Calculated properties

Formula, Symmetry, Theory, Remark, net magnetization [μB/atom]
Dy₃RuGa₃, "C2/m, monoclinic", DFT (r2SCAN), 4f moments left out, 0.00
Na6VO4(O2)2, P21/m, hybrid DFT (HSE06), the magnetic order is undecided, 0.07
Pd₃₃Se₄, "P4/mmm, tetragonal", r²SCAN+rVV10, the magnetic order is undecided, 0.11
Sc5ZrN4, F222, r²SCAN+rVV10, -, 0.00
MgZn₇O₈, "P3m1, trigonal", DFT (r2SCAN), -, 0.00
HgCdPd4Te12, P-1, r²SCAN+rVV10, -, 0.00
Ba₂XeO₆, "P-3m1, trigonal", r²SCAN+rVV10, -, 0.00
Na2La4Ge2Te3, P-3m1, DFT (r2SCAN), -, 0.00
Tl2W2O7, P21/c, r²SCAN+U+rVV10, -, 0.00
CaSn₂Se₅, "Cmcm, orthorhombic", r²SCAN+rVV10, -, 0.00
YBiAl₂O₆, "Pmn2₁, orthorhombic", DFT (r2SCAN), -, 0.00
Mg₁₅MnSe₁₆, "Im-3m, cubic", DFT (r2SCAN), the magnetic order is undecided, 0.16
RbTlCa₆Nb₁₆O₃₂, "P2, monoclinic", DFT (r2SCAN), -, 0.00
CuSb(PO₄)₂, "C2/m, monoclinic", DFT (r2SCAN), -, 0.00
LiVO₂(OH)₂, "C2, monoclinic", r²SCAN+rVV10, -, 0.00
ZrSiBr₂F₆, "P-42₁m, tetragonal", DFT (r2SCAN), -, 0.00
Hf₅Ir₂Cu₃AlSn₄, "P1, triclinic", DFT (r2SCAN), -, 0.00
Ti₂Nb₂Al₄Si₂C₉, "P-3m1, trigonal", DFT (r2SCAN), -, 0.00
MnPt₄, "R-3m, rhombohedral", DFT (r2SCAN), -, 0.00
Ge2W8Se13S16, P-1, r²SCAN+rVV10, -, 0.00
KBa₄Sr₃Bi₃Te₃, "R3, rhombohedral", r²SCAN+rVV10, -, 0.00
RhSiP, "Pmn2₁, orthorhombic", DFT (r2SCAN), -, 0.00
TiTa₂Co₃Si₂P, "Imm2, orthorhombic", r²SCAN+rVV10, -, 0.00
TmCu3I3Cl3, P31m, DFT (r2SCAN), 4f moments left out, 0.00